Calculated properties

DFT-r2SCAN predicts that Nb4B (space group P42/mnm) has a density of 8.17 g/cm³, an energy above competing phases of 55 meV/atom, a cohesive energy of 6.69 eV/atom and a states at Fermi level of 0.82 per eV per atom.
r2SCAN+rVV10 predicts that tetragonal YCu3Sb3 (space group P4/nmm) has a density of 7.70 g/cm³, an energy above competing phases of 38 meV/atom, a cohesive energy of 3.96 eV/atom and a states at Fermi level of 0.34 per eV per atom.
r2SCAN+rVV10 predicts that monoclinic CoAu2Mo2Te5 (space group P21/m) has a formation energy of -0.14 eV per atom.
DFT-r2SCAN gives Ag4MoO4 (space group P2/c) (no spin) a density of 7.82 g/cm³, a cohesive energy of 4.16 eV/atom and a states at Fermi level of 0.082 per eV per atom.
DFT-r2SCAN gives a (10-1)-oriented surface of monoclinic Co2AsP (space group P21/m) a surface energy of 1.22 J/m².
r2SCAN+rVV10 gives monoclinic NaRh2NbO6 (space group P21/m) a density of 6.54 g/cm³, an energy above competing phases of 34 meV/atom and a cohesive energy of 5.49 eV/atom.
DFT-r2SCAN gives orthorhombic BaPdAl2O5 (space group C2221) a volume of 14.6 Å³ per atom.
DFT-r2SCAN gives triclinic Sr2MnOS3 (space group P1) a density of 3.54 g/cm³ and an energy above competing phases of 56 meV/atom.
r2SCAN+U predicts that orthorhombic In2VO5 (space group Pna21) has a bulk modulus of 185 GPa.
r2SCAN+rVV10 predicts that monoclinic CuAu2GeP2 (space group Pc) has a volume of 18.2 Å³ per atom.
DFT-r2SCAN gives orthorhombic Be10Si3O16 (space group Pmn21) a formation energy of -2.93 eV per atom.
r2SCAN+U predicts that tetragonal ZnMoF5 (space group I-4) has a largest atomic moment of 1.75 μB, a magnetisation of 0.00 T and a lead of parallel spins over the best other order of -29.9 meV per magnetic atom.